Simulation summary

V_O with added N near the a-HfO$_2$/a-SiO$_2$ interface, 2.7 Å from interface 1 on the amorphous HfO$_2$ side / HISS (remark: one site in one model; a metastable level in HSE06; the same calculation in HSE06 missed its lab check) / transition level above valence band of amorphous HfO2 (+1/0) 2.65 eV / transition level above valence band of amorphous HfO2 (0/-1) 2.92 eV